Calculated properties

PBEsol+DMFT gives 1T-vanadium diselenide a largest screened d-shell local moment in the paramagnetic phase of 0.650 μB and a largest equal-time local magnetic moment of any d shell of 1.945 μB.